Computed values

Q: What does DFT (r2SCAN) give for Ga$_{3}$InPt$_{4}$Ca$_{2}$ (space group P$\bar{4}$m2)?
A: The average volume per atom is 19.3 Å³/atom.

Q: What does DFT (r2SCAN) give for Ru$_{3}$Mn$_{8}$Ta (space group P3m1)?
A: The average volume per atom is 13.2 Å³/atom.

Q: What does r2SCAN+rVV10 give for PuUK$_{2}$Te$_{4}$ (space group P2/m)?
A: The average volume per atom is 36.6 Å³/atom.

Task: estimate the DFT (r2SCAN) result for GaZn$_{2}$Zr$_{2}$ (space group Cmmm).
Answer: average volume per atom 17.6 Å³/atom